Simulation summary

Task: estimate the DFT (PBEsol) result for GaNiRuMg (space group F-43m).
Answer: bulk modulus 161 GPa

Task: estimate the r2SCAN meta-GGA result for a (100)-oriented CaKAs surface (space group P4/nmm) (thickness t = 7.6 Å).
Answer: ionization energy 3.6 eV

Task: estimate the r2SCAN+D3(BJ)-ATM result for a neutral Ti vacancy (site 2 of 2) in Ti6CuAl (space group P-6m2) (24-atom cell).
Answer: density of states within about 0.4 eV of the Fermi level 1.199 states/eV per atom

Q: What does DFT (PBEsol) give for a (110)-oriented RhKCs2F6 surface (space group Fm-3m) (thickness t = 12.7 Å)?
A: The surface energy is 0.3 J/m2.

Q: What does HSE06 hybrid DFT give for Ga3Al5N4P4 (space group P1)?
A: The density is 3.625 g/cm³, the mean distance to the nearest neighbour is 2.030 Å, the lattice constant a is 6.027 Å, the lattice constant b is 6.961 Å, the lattice constant c is 7.002 Å and the mean distance from Ga to its nearest neighbour is 1.996 Å.

Q: What does WC give for Bi4Pt2PdNi (space group P2/m)?
A: The density of states within about 0.4 eV of the Fermi level is 0.529 states/eV per atom.

Task: estimate the DFT-LDA result for a neutral V_Au center (site 3 of 3) in Au5Hf3 (space group P4/mmm) (32-atom cell, Au-rich growth conditions) (remark: doubtful: it includes the strain energy of another functional's geometry).
Answer: formation energy 2.4 eV

Task: estimate the HSE06 hybrid DFT result for WZn2MnO6 (space group R3) (remark: not the ground state).
Answer: computed widest gap near the Fermi level 2.604 eV, computed gap between filled and empty levels 2.604 eV and largest spin moment on one atom 4.336 μB

Q: What does DFT-LDA give for a neutral O vacancy (site 7 of 8) in Al2TaNbO8 (space group Cm) (36-atom cell, from the pure elements) (remark: doubtful: it includes the strain energy of another functional's geometry)?
A: The formation energy is 7.3 eV.

Task: estimate the r2SCAN meta-GGA result for a Cd_Fe center in ε-iron monosilicide (substituted fraction x = 1/32).
Answer: lattice constant a 4.427 Å, mean distance from the doped site to its 13 nearest neighbours 2.629 Å and change in volume per atom 1.611 %

Q: What does HSE06 hybrid DFT give for a (001)-oriented slab of NiCoFe (~11 Å thick, indexed on the ordered crystal's axes, outermost Fe replaced by Mn) (remark: doubtful)?
A: The spin polarisation near the Fermi level is -35.54 %.

Q: What does SG4 give for the (110) surface of RhInBi (space group F-43m) (6.8 Å film)?
A: The density of states within about 0.2 eV of the Fermi level is 0.657 states/eV per atom.

Task: estimate the LAK result for InScN2 (space group Pmma) (remark: doubtful).
Answer: hole mass (harmonic mean over directions) 0.561 m_e

Q: What does vdW-DF-cx give for Pd8Pt3Mg2 (space group P-1)?
A: The density of states within about 0.4 eV of the Fermi level is 1.093 states/eV per atom.

Task: estimate the HSE06 hybrid DFT result for a (100)-oriented GaIn4As5 surface (space group I-4m2) (thickness t = 8.5 Å).
Answer: surface energy 0.5 J/m2

Q: What does BLYP give for a (110)-oriented Co5GeSi4 surface (space group P4/m) (thickness t = 18.1 Å)?
A: The work function is 4.1 eV.

Q: What does HSE06 hybrid DFT give for a neutral Se_S center in Ag2RbPS2Se2 (space group C2) (supercell of 32 atoms)?
A: The computed widest gap near the Fermi level is 1.828 eV and the computed gap between filled and empty levels is 1.828 eV.

Task: estimate the DFT (PBEsol) result for the (100) surface of LaRhNiSnAs (space group P4/nmm) (12.8 Å film).
Answer: work function 3.9 eV

Q: What does DFT (PBEsol) give for a neutral Bi vacancy (site 1 of 2) in RbKSn2Bi2 (space group P3m1) (24-atom cell) (remark: doubtful)?
A: The net spin moment of the cell is 0.334 μB and the largest spin moment on one atom is 0.036 μB.

Q: What does HSE06 hybrid DFT give for GaIn3Pt2Ca2 (space group Cm)?
A: The density of states within about 0.4 eV of the Fermi level is 0.333 states/eV per atom.

Task: estimate the r2SCAN meta-GGA result for Mo substituting for Cr (site 5 of 5) in Ta3Cr5N4 (space group P4mm) (10% Mo) (remark: doubtful).
Answer: lattice constant a 3.007 Å, lattice constant c 14.73 Å, mean distance from the doped site to its nearest neighbour 2.188 Å and change in volume per atom 1.308 %

Task: estimate the r2SCAN+D3(BJ) result for an As_Se center (site 1 of 3) in W3TaS2Se6 (space group P-6m2) (substituted fraction x = 1/18).
Answer: substitution energy 1.8 eV

Task: estimate the HSE06 hybrid DFT result for a (10-10)-oriented SnAgCl3 surface (space group R-3) (thickness t = 4.1 Å).
Answer: computed smallest direct gap 4.225 eV

Q: What does r2SCAN meta-GGA give for a (110)-oriented slab of Ga4Ca3Si2 (~8 Å thick, indexed on the ordered crystal's axes, outermost Ca replaced by Y)?
A: The work function is 4.2 eV.